Compound  Space group  Case  Functional  Remark  Result
tetragonal Zn4Li10O9  P42/nmc  -  r2SCAN meta-GGA  -  root-mean-square displacement of Li along one axis at 298 K 0.099 angstrom; root-mean-square displacement of Zn along one axis at 298 K 0.079 angstrom; root-mean-square displacement of O along one axis at 298 K 0.078 angstrom
hexagonal Co3Sc2Si  P63/mmc  -  r2SCAN meta-GGA  -  Δa/a (%) per 1% ΔV/V 0.28; Δc/c_0 in percent at a ΔV/V_0 of 1% 0.43
Zr2TeS3  C2/m  -  r2SCAN+rVV10  -  root-mean-square displacement of Zr along one axis at 0 K 0.041 angstrom; root-mean-square displacement of Te along one axis at 0 K 0.038 angstrom; root-mean-square displacement of S along one axis at 0 K 0.051 angstrom
K2Se2O7  C2/c  holes  HSE06 + spin-orbit coupling  The holes are so heavy that they may hop rather than move in bands, which the calculation assumes  thermopower S with 1e+18 carriers/cm³ at 300 K 780 μV K⁻¹; thermopower S with 1e+19 carriers/cm³ at 300 K 582 μV K⁻¹; thermopower S with 1e+20 carriers/cm³ at 300 K 383 μV K⁻¹; thermopower S with 1e+21 carriers/cm³ at 300 K 187 μV K⁻¹
tetragonal Ga3CuP2Se2  P-4m2  -  r2SCAN + spin-orbit coupling  The undoped crystal's own electrons and holes change the coefficient by 10 μV/K or more up to 10¹⁹ per cm³ at 900 K, and the second set's often at heavier doping and lower temperature too. Those values hang on the gap, and on giving electrons and holes the same relaxation time. r2SCAN usually makes a gap too narrow. HSE06 gives these bands a gap of 1.53 eV  intrinsic Seebeck coefficient at 600 K with DOS scattering -664 μV K⁻¹; intrinsic Seebeck coefficient at 900 K with DOS scattering -442 μV K⁻¹
langasite-type barium niobium gallium silicate  -  -  r2SCAN meta-GGA  -  band center of the strongest IR absorption 419 1/cm; integrated intensity of the strongest infrared absorption band 2317 km/mol; total IR intensity 18401 km/mol; highest infrared-active longitudinal optical mode frequency 1028 1/cm
cubic Al4CoZnO8  F-43m  -  r2SCAN+U  -  root-mean-square displacement of Zn along one axis at 0 K 0.038 angstrom; root-mean-square displacement of Co along one axis at 0 K 0.038 angstrom; root-mean-square displacement of Al along one axis at 0 K 0.042 angstrom; root-mean-square displacement of O along one axis at 0 K 0.048 angstrom
CuMgCr4Se8  F-43m  -  r2SCAN meta-GGA  -  mean phonon frequency ⟨ω⟩ for Cu atoms 126 1/cm; mean phonon frequency ⟨ω⟩ for Mg atoms 261 1/cm; mean phonon frequency ⟨ω⟩ for Cr atoms 210 1/cm; mean phonon frequency ⟨ω⟩ for Se atoms 153 1/cm
monoclinic GaBiTe  Pm  -  r2SCAN+rVV10  -  mean Bi on-site force constant 102 N/m; mean Ga on-site force constant 116 N/m; mean Te on-site force constant 106 N/m
hexagonal NiHo2As2  P63/mmc  -  r2SCAN meta-GGA  -  maximum phonon energy 34 meV
Gd2Ge2O7  P1  -  r2SCAN meta-GGA  -  spontaneous electric polarisation (P_s) 19.8 μC cm⁻²; switching energy barrier ΔE (upper limit) 20.0 meV per atom; polar well depth ΔE per atom (upper bound) -6.3 meV per atom; upper limit on the intrinsic ferroelectric switching field E_sw 47.1 MV/cm; energy difference ΔE (non-polar reference minus polar structure) -6.3 meV per atom
rhombohedral SnBi3Ag3S8  R-3m  -  r2SCAN meta-GGA  -  ε(0) 59
orthorhombic Al5Pt2Ba  Immm  -  PBEsol + spin-orbit coupling  -  resistivity at 300 K with current parallel to a 14 uOhm cm; b-axis resistivity at 300 K 30 uOhm cm; resistivity parallel to c at 300 K 24 uOhm cm
CsCl-type ZnZr  -  -  r2SCAN meta-GGA  -  EPC constant λ 0.08; percentage of the electron-phonon coupling constant λ from the three lowest branches 77 %; SC transition temperature (Tc) 0.00 K; T_c^aniso 0.00 K; renormalized Sommerfeld coefficient γ_0(1 + λ_ep) 0.71 mJ/(K² mol of formula units); total density of states at E_F (spin up + spin down) 0.14 per eV per atom
tetragonal InCuGeS4  I-4  -  r2SCAN meta-GGA  -  ε(0) 9
Ruddlesden-Popper dibarium stannate  -  negative charge carriers (e⁻)  r2SCAN + spin-orbit coupling  -  peak thermoelectric power factor per relaxation time at 900 K for a thermopower magnitude of 100 μV/K or more 13 ×10¹⁰ W/(m K² s)